Task: estimate the r2SCANh result for Ti₃Ni₅O₁₂ in #146 (remark: the magnetic order is undecided).
Answer: total magnetic moment per atom 0.20 μ_B/atom

Q: What does r2SCAN+U give for W₂₄HfO₅₀ in #1 (remark: the magnetic order is undecided)?
A: The total magnetic moment per atom is 0.00 μ_B/atom.

Q: What does r2SCAN meta-GGA give for Ga₂AuAgTe₄ in #82?
A: The total magnetic moment per atom is 0.00 μ_B/atom.

Q: What does r2SCAN+rVV10 give for CuGeAsTe in #160?
A: The total magnetic moment per atom is 0.00 μ_B/atom.

Task: estimate the r2SCAN+D4 result for XeF₂ in #139.
Answer: total magnetic moment per atom 0.00 μ_B/atom

Q: What does r2SCAN+rVV10 give for GaCoTaLi in #216?
A: The total magnetic moment per atom is 0.00 μ_B/atom.

Q: What does r2SCAN meta-GGA give for WRbSbO₆ in #46?
A: The total magnetic moment per atom is 0.00 μ_B/atom.

Q: What does r2SCAN meta-GGA give for CaPr3Zn2 in P4/mmm (remark: 4f moments left out)?
A: The total magnetic moment per atom is 0.00 μ_B/atom.

Q: What does r2SCAN meta-GGA give for KNaLaAgB₂O₆ in #14?
A: The total magnetic moment per atom is 0.00 μ_B/atom.

Q: What does r2SCAN meta-GGA give for WTaKSi₄N₈ in #25?
A: The total magnetic moment per atom is 0.00 μ_B/atom.

Task: estimate the r2SCAN+rVV10 result for La₂GeTe in #166.
Answer: total magnetic moment per atom 0.00 μ_B/atom

Q: What does r2SCAN+U give for NaCr(SeO3)2 in P3 (remark: the magnetic order is undecided)?
A: The total magnetic moment per atom is 0.10 μ_B/atom.

Q: What does r2SCAN+D4 give for LiP in #154?
A: The total magnetic moment per atom is 0.00 μ_B/atom.

Q: What does r2SCAN meta-GGA give for Ra₂SiO₄ in #62?
A: The total magnetic moment per atom is 0.00 μ_B/atom.

Task: estimate the HSE06 hybrid DFT result for HfPt₃O₈ in #10.
Answer: total magnetic moment per atom 0.00 μ_B/atom

Q: What does r2SCAN meta-GGA give for MnNaTe₂ in #166?
A: The total magnetic moment per atom is 1.00 μ_B/atom.

Q: What does r2SCAN meta-GGA give for Mg₅B₆O₂ in #166?
A: The total magnetic moment per atom is 0.00 μ_B/atom.

Task: estimate the r2SCAN+U result for Rh₈Fe₃CoO₁₆ in #8.
Answer: total magnetic moment per atom 0.04 μ_B/atom

Q: What does HSE06 hybrid DFT give for orthorhombic Ti₃Bi₄O₁₂ in #41?
A: The total magnetic moment per atom is 0.00 μ_B/atom.

Task: estimate the r2SCAN meta-GGA result for TiLi₂S₃ in #148.
Answer: total magnetic moment per atom 0.00 μ_B/atom

Q: What does r2SCAN meta-GGA give for ordered CaDyTiTa₀.₅Nb₀.₅O₄N₂ in #1 (remark: 4f moments left out)?
A: The total magnetic moment per atom is 0.00 μ_B/atom.

Q: What does r2SCAN meta-GGA give for GaNi₃B in #221?
A: The total magnetic moment per atom is 0.00 μ_B/atom.

Task: estimate the r2SCAN meta-GGA result for half-Heusler ErNiSb in F-43m (remark: 4f moments left out).
Answer: total magnetic moment per atom 0.00 μ_B/atom

Task: estimate the r2SCAN meta-GGA result for Pt4Cu3Ge in Im-3m.
Answer: total magnetic moment per atom 0.00 μ_B/atom

Q: What does r2SCAN meta-GGA give for YTiRuO6 in C2/m?
A: The total magnetic moment per atom is 0.00 μ_B/atom.

Task: estimate the r2SCAN meta-GGA result for InZn₂AgSe₄ in #82.
Answer: total magnetic moment per atom 0.00 μ_B/atom

Task: estimate the r2SCAN meta-GGA result for HgCsSb in #61.
Answer: total magnetic moment per atom 0.00 μ_B/atom

Task: estimate the r2SCAN+rVV10 result for Os₃TlO₉ in #191.
Answer: total magnetic moment per atom 0.00 μ_B/atom

Task: estimate the r2SCAN meta-GGA result for Mn₁₂Dy₁₁C₁₈ in #217 (remark: 4f moments left out; the magnetic order is undecided).
Answer: total magnetic moment per atom 0.07 μ_B/atom

Q: What does r2SCAN meta-GGA give for Bi4WO8Te in Ima2?
A: The total magnetic moment per atom is 0.00 μ_B/atom.

Task: estimate the r2SCAN+U result for FeS₂O₆ in #2.
Answer: total magnetic moment per atom 0.00 μ_B/atom

Task: estimate the r2SCAN meta-GGA result for RuGe in #62.
Answer: total magnetic moment per atom 0.00 μ_B/atom